Simulation summary

| crystal | space group | system | method | result |
|---|---|---|---|---|
| CaMnC (calcium manganese carbide) | #134 | (100)-oriented surface | RPBE | adsorption energy of N by RPBE -1.95 eV |
| Ba$_{3}$NiO$_{4}$ (barium nickel oxide) | #148 | - | r2SCAN+U | formation energy -2.40 eV/atom |